α-cristobalite SiO<sub>2</sub>(101) surface with 4.9 single silanol groups per nm², band of the O-H stretch of OH bonded to Hf (the 3rd highest in wavenumber of 3 such; one mode per cell) at the reacting site before the step Hf-O-H* + ZnEt2 → Hf-O-ZnEt* + C2H6 (earlier: HfCl4 binds at O-H and loses Cl as HCl, then H2O replaces the grafted group's Cl with OH, releasing HCl (three times)), 1.6 nm² cell
functional: rev-vdW-DF2
d<sub>avg</sub> of the bonds involved in the stretching mode: 0.973 Å